{"formula": "Sc4PSe2S", "sg": "P2/m", "case": "neutral antisite Se on the S sublattice, 32-site supercell, all Δμ = 0 relative to the elemental phases", "xc": "DFT (PBEsol)", "formation energy [eV]": 0.72}
{"formula": "Y2Pt3PdGe4", "sg": "P-4m2", "case": "neutral Ge vacancy (site 3 of 3), 30-site supercell, all Δμ = 0 relative to the elemental phases", "xc": "DFT (PBEsol)", "formation energy [eV]": 2.33}